KNbO₃ with the perovskite structure, (001) film, biaxial ε_∥ = +1%, SG Amm2, pc axes a ≤ b by r2SCAN+rVV10 (remark: not checked against measurements) -> average Nb polar off-centering along a 0.141 angstrom, average polar displacement of Nb along b 0.141 angstrom, avg. Nb polar shift ∥ c 0.000 angstrom
a free-standing (100) film of 6 cation layers cut from antipolar orthorhombic (Pbca) HfO2, indexed on a 10.0 × 5.2 × 5.0 Å cell, with 2 HF taken up on each face per 26 Å² cell by r2SCAN+rVV10 (remark: the same calculation in HSE06 missed its lab check; sensitive to the arrangement of H; the k-mesh can miss a band edge) -> ionization energy (IE) from the bulk VBM to the mean vacuum level of the two faces 8.11 eV